Calculations on CsKSe (P4/nmm) with PET-OMAD-S+D3(BJ) (machine-learned potential) yield an average volume per atom of 35.6 Å^3/atom.

With r2SCAN+rVV10, we obtain for nickel cyanamide (NiCN2) (R-3m) a ΔH_f of -0.01 eV/atom.

With HSE06, we obtain for NbAlCo4 (F-43m) a ΔH_f of 0.28 eV/atom.

With PET-OMAD-S (machine-learned potential), we obtain for AuAlS2 (R-3m) a ΔH_f of -0.74 eV/atom.

Calculations on Ag7Sn (Fm-3m) (under biaxial strain of +1.5% in the (111) plane, other dimensions fixed) with r2SCAN yield an average nearest-neighbour interatomic distance of 2.955 Å, a distance from silver to the closest atom in its first coordination shell of 2.955 Å and a d_max from Ag to its first coordination shell of 2.985 Å.

With r2SCAN, we obtain for copper indium ditelluride (CuInTe2) (I-42d) ((110) biaxial strain, ε = -0.5%) a wavenumber of the lowest-lying optical phonon at the Brillouin zone centre (negative if imaginary) of 50.75 1/cm.

With r2SCAN, we obtain for SrRhSn (P4/nmm) a Drude ħω_p (rms average over x, y and z) of 3.352 eV, a ħω_p,ab of 3.489 eV, an intraband plasma energy for polarisation parallel to the c axis of 3.061 eV, a direction-averaged ρλ of 19.09 10⁻¹⁶ Ω m², an ab-plane ρ × λ of 17.04 10⁻¹⁶ Ω m² and a product of resistivity and electron mean free path along the c direction of 25.16 10⁻¹⁶ Ω m².

Calculations on AgCu2InS4 (I-42m) with r2SCAN yield a density of electronic states g(E) within roughly 0.2 eV on either side of the Fermi level of 0.690 states/eV per atom.

Measurements on S (Fddd) find a band gap of 2.5 eV. Calculations on elemental sulfur (S) (Cmme) with SCAN yield a theoretical VBM–CBM gap of 1.42 eV.

Calculations on Te2SeSO8 (Cm) ((010) biaxial strain, ε = +3%) with r2SCAN yield a strain energy per atom of 5.213 meV atom⁻¹ and an average of the two in-plane principal stresses (tension taken as positive) of 1.656 GPa.

With MACE-MPA-0+D3(BJ) (machine-learned potential), we obtain for KIrTe2 (P63/mmc) (remark: without LO-TO splitting) a highest Γ-point phonon frequency of 181 1/cm.

Calculations on 3R-tungsten(IV) sulfide (uniaxial [11-20] strain of +2.4%) with r2SCAN+D3(BJ) yield a strain energy per atom of 7.163 meV atom⁻¹ and a longitudinal stress in uniaxial tension (+) or compression (−) of 5.268 GPa.

With HSE06, we obtain for RbHI2 (C2/c) (using the CsHI2 cell parameters) a theoretical minimum direct band gap of 4.899 eV.

Calculations on MnCoNiMg (F-43m) with PBEsol yield a density of electronic states g(E) within roughly 0.2 eV on either side of the Fermi level of 0.524 states/eV per atom, an average electron speed at the Fermi level of 1.738 10⁵ m/s, a spin polarisation near the Fermi level of 58.13 %, a Voigt–Reuss–Hill shear modulus of 76.20 GPa, a VRH Young's modulus of 195.5 GPa and a c11 of 210.1 GPa.

Calculations on cubic double perovskite strontium aluminum niobate (+1.6% [110] uniaxial strain, lateral dimensions fixed) with r2SCAN yield a theoretical minimum direct band gap of 3.419 eV.

Calculations on titanium orthosilicate (TiSiO4) (I-4) ((001) biaxial strain, ε = -1.5%) with r2SCAN yield a strain energy per atom of -0.547 meV atom⁻¹ and an average of the two in-plane principal stresses (tension taken as positive) of 0.096 GPa.